We ran GGA-PBEsol on Fe2Si3 [P-4c2, no. 116] (using the Ru2Si3 cell parameters) and found that its mean distance to the nearest neighbour is 2.318 Å and its mean distance from the Fe site to its first shell of neighbours is 2.599 Å. When HgS [P63mc, no. 186] (+2% axial strain along [11-20] at fixed cross-section) is calculated with GGA-PBEsol, the mean distance to the nearest neighbour is 2.564 Å, the shortest distance from Hg to its first shell of neighbours is 2.563 Å and the longest distance from Hg to its first shell of neighbours is 2.570 Å.